rev-vdW-DF2 run on Hf in place of one Si atom 4.6 Å below the Si/Ti-terminated C54-TiSi2(131) surface, axes a < b < c finished: Hf height above the topmost atoms of the clean surface = -4.54 Å, Hf offset from the lattice site = 0.04 Å, d_min(Hf–Ti) = 2.66 Å, d_min(Hf–Si) = 2.68 Å, QTAIM charge of Hf = 0.83 e, Δr_max (host atoms) = 0.19 Å
rev-vdW-DF2 run on Hf_Ta in ε-TaN(10-11) (N termination, site depth 0.9 Å) finished: Hf height above the topmost atoms of the clean surface = -0.78 Å, Hf offset from the lattice site = 0.11 Å, d_min(Hf–N) = 2.08 Å, d_min(Hf–Ta) = 2.95 Å, QTAIM charge of Hf = 1.64 e, Δr_max (host atoms) = 0.14 Å